First-principles data

PBE0-D3(BJ) predicts that the gas-phase reaction Rh(MeCp)(cod) + NH3 → Rh(NH2)(cod) + MeCpH (cod: 1,5-cyclooctadiene) (remark: not checked against measurements) has a ΔH(298 K) of reaction of 206.8 kJ/mol and a reaction entropy ΔSr (298 K, 1 bar) of 49 J/(mol K).

r2SCAN-D4//ωB97X-D3(BJ) gives the bimolecular gas-phase exchange GaF3 + SiH2Cl2 → GaClF2 + SiH2ClF (remark: not checked against measurements) a molar reaction enthalpy ΔrH at T = 298 K of -78.6 kJ/mol.

PBE0-D3(BJ) gives the gas-phase reaction RhI3 → RhI2 + I (remark: not checked against measurements; a ground state's spin is unsure) an enthalpy change for the reaction at 298 K of 161.8 kJ/mol and a reaction entropy ΔS at T = 298 K and p = 1 bar of 130 J/(mol K).

ωB97M-V//ωB97X-D3(BJ) gives the homogeneous gas-phase protolytic reaction between HfCl4 and CH3OH producing Hf(CH3O)Cl3 and HCl (remark: this method missed its lab check on transition metals' reaction enthalpies) a molar reaction enthalpy ΔrH at T = 298 K of -7.0 kJ/mol, a molar Gibbs energy change on reaction at 100 °C and a pressure of 1 bar of -5.6 kJ/mol, a molar Gibbs energy change on reaction at 200 °C and a pressure of 1 bar of -4.6 kJ/mol, a molar Gibbs energy change on reaction at 300 °C and a pressure of 1 bar of -3.6 kJ/mol and a molar Gibbs energy change on reaction at 400 °C and a pressure of 1 bar of -2.6 kJ/mol.

PW6B95-D3(BJ)//ωB97X-D3(BJ) predicts that the gas-phase reaction HfCpCl3 + C6H5OH → Hf(OC6H5)Cl3 + CpH (second reactant: a molecular model of a phenolic hydroxyl; surface modeled: an oxidised carbon mask, or a resist) (remark: not checked against measurements) has a molar reaction enthalpy ΔrH at T = 298 K of 27.2 kJ/mol.

ωB97M-V//ωB97X-D3(BJ) gives the gas-phase reaction HF + Si(NH2)3 → H + SiF(NH2)3 (second reactant: a molecular model of a K centre, which is a threefold Si with an unpaired electron; surface modeled: silicon nitride) (remark: not checked against measurements) a molar reaction enthalpy ΔrH at T = 298 K of -130.2 kJ/mol, a molar Gibbs energy change on reaction at 100 °C and a pressure of 1 bar of -112.2 kJ/mol, a molar Gibbs energy change on reaction at 200 °C and a pressure of 1 bar of -107.8 kJ/mol, a molar Gibbs energy change on reaction at 300 °C and a pressure of 1 bar of -103.5 kJ/mol and a molar Gibbs energy change on reaction at 400 °C and a pressure of 1 bar of -99.5 kJ/mol.

CCSD(T)//PBE0-D3(BJ) predicts that the gas-phase reaction BiH2(iPr) → BiH + C3H8 (remark: not checked against measurements; spin-orbit coupling is treated only roughly) has a ΔH(298 K) of reaction of -21.9 kJ/mol.

PBE0-D3(BJ)//ωB97X-D3(BJ) gives the homogeneous gas-phase protolytic reaction between SiF4 and HCl producing SiClF3 and HF a molar reaction enthalpy ΔrH at T = 298 K of 49.9 kJ/mol.